DFT results

AlN, Hf(Al)-C(N), charge +1, spin 1/2, about C3v symmetry, nucleus: Al with 4 N at 1.89 Å, 4.26 Å from the atom with the most spin, mean of 6 alike / PBEsol on HSE06 geometries / ²⁷Al quadrupolar coupling constant: 1.16 MHz / spin density integrated over the atom's Voronoi cell: 0.003 electrons